crystal	system	functional	remark	mean length of the stretching bonds [Å]	Cartesian force constant between the bond's two atoms (along the bond) [eV/Å²]
a-SiO2 (4.1 OH/nm²)	band of the Si-O stretch of O bonded to Hf and Si (one mode per cell) at the reacting site after the step O-H* + O-Hf(OMe)3* → (O)2Hf(OMe)2* + MeOH (earlier: Hf(OMe)4 monomer binds at O-H and loses OMe as MeOH), cell area 1.5 nm²	r²SCAN+rVV10	one small patch, and a learned potential made the glass; the product may have lower forms	1.592	29.6